LaO [I-43m] | r2SCAN | density of states within about 0.2 eV of the Fermi level: 0.687 states/eV per atom
NbCuNi6 [Cmmm], at 8 GPa | HSE06 | density of states within about 0.2 eV of the Fermi level: 0.363 states/eV per atom